Simulation summary

Within TASK, ordered CdPbSe<sub>0.5</sub>S<sub>1.5</sub> (space group C2, No. 5) is found to have an electron band mass of 0.20 m_e.
Within r2SCAN+D3(BJ), ordered Zn<sub>0.5</sub>Cd<sub>0.5</sub>Al<sub>1.5</sub>Ga<sub>0.5</sub>O<sub>4</sub> (space group P-1, No. 2) is found to have an electron band mass of 0.31 m_e.